Simulation summary

## MnZn3Te4 (P-42m), +1.6% biaxial (110) strain at constant perpendicular cell length
vdW-DF2 results
largest spin moment on one atom: 4.143 μB

## SrHfAu2 (P4/mmm)
DFT-LDA results
remark: without LO-TO splitting
highest zone-center phonon frequency: 149 cm⁻¹

## Cd3SSe2 (P31m)
GLLB-SC results
theoretical band gap: 1.67 eV

## AuNCO (Cmcm)
HLE17 results
remark: doubtful
hole mass (harmonic mean over directions): 1.197 m_e

## RhNiCuAl3 (P4mm)
optB88-vdW results
density of states within about 0.2 eV of the Fermi level: 0.316 states/eV per atom

## KYSe2 (P-3m1)
r2SCAN+D3(BJ) results
remark: without LO-TO splitting
highest zone-center phonon frequency: 225 cm⁻¹

## Ti3Mo3SnGe (R3)
DFT (PBEsol) results
remark: doubtful
resistivity at 300 K: 168.3 μΩ cm

## Al2NP (Pmc21), (010) in-plane biaxial strain of -1%
DFT (PBEsol) results
energy relative to the unstrained cell: 2.170 meV/atom
mean in-plane stress, positive in tension: -2.320 GPa

## CoMn2Ni (P4/mmm)
DFT-LDA results
remark: not the ground state
density of states within about 0.2 eV of the Fermi level: 1.642 states/eV per atom
mean Fermi velocity: 2.404 10⁵ m/s
largest spin moment on one atom: 0.000 μB

## In2Ga2PSb3 (P3m1)
r2SCAN+SOC results
formation energy: -0.17 eV per atom

## SrPtCuZn (R3m)
BLYP results
volume: 23.2 Å³ per atom

## Al4AsP3 (P3m1)
DFT-LDA results
transverse speed of sound in a polycrystal: 4.063 km/s
elastic Debye temperature: 491.3 K